When a sheet of GeSnSe4 (+2.4% biaxial strain in its plane) is calculated with DFT (LDA), the EA is 5.82 eV.